DFT results

Within GFN1-xTB (tight binding), VTiCN (space group R3m) is found to have a volume per atom of 8.7 A^3/atom.